DFT results

1. tetragonal Sc3Cu4 in I4/mmm, No. 139: HSE06 density of states within about 0.2 eV of the Fermi energy 0.386 states/eV per atom, spin polarisation of the electronic states near the Fermi level 19.47 %, largest single-site spin moment (m_max) 0.332 μB
2. CuInSn6 in R-3, -3.6% uniaxial strain along [1-100]: PBEsol mean atomic volume 25.3 Å³ per atom
3. monoclinic K2Al2S3Te in C2, No. 5: PBEsol+D3(BJ) (remark: doubtful) direction-averaged hole mass m_h (harmonic mean) 1.632 m_0
4. μ-Ta7Co6, (0001) biaxial strain, ε = +1%: r2SCAN (0001) out-of-plane strain -0.741 %
5. hexagonal ZnAuSb in P63mc, No. 186, +3% equibiaxial strain in (0001), other strain components zero: rMS-RPBEl calculated band-gap energy 0.00 eV
6. triclinic Y4LaIn3O12 in P-1, No. 2: PBEsol mean atomic volume 13.6 Å³ per atom
7. orthorhombic Au4Pt3 in Imm2, No. 44: PET-OMat-S (machine-learned potential) bulk elastic modulus 175 GPa
8. MgHf2Ni4Al in P-3m1, +0.5% biaxial strain in the (10-10) plane: r2SCAN mean atomic volume 14.6 Å³ per atom
9. Ge2Si in I4/mmm, started as MoSi2 type: r2SCAN volumetric mass density 5.072 g/cc, mean nearest-neighbour distance 2.686 Å, a 3.232 Å, c 10.86 Å, minimum nearest-neighbour distance for Si 2.686 Å
10. cubic BiO2 in Fm-3m, No. 225: HSE06 (remark: doubtful: it includes the strain energy of another functional's geometry) enthalpy of formation -0.68 eV per atom
11. orthorhombic Ba2CdPBi in Cmc21, No. 36: PBEsol (remark: doubtful) extinction coefficient at 589 nm 1.796
12. TaAu8 in I4/mmm: EAM (force field) (remark: doubtful: it relaxed to a cell whose proportions differ from the given one's by over 8%; without LO-TO splitting) highest Γ-point phonon frequency 129 cm⁻¹